Calculated properties

hexagonal delafossite copper scandium oxide, O_{i} defect / r²SCAN with HSE06 band edges / transition level above valence band (+1/0): 0.65 eV / transition level below conduction band (+1/0): 3.02 eV / transition level above valence band (0/-1): 1.63 eV / transition level below conduction band (0/-1): 2.03 eV / transition level above valence band (-1/-2): 2.29 eV / transition level below conduction band (-1/-2): 1.38 eV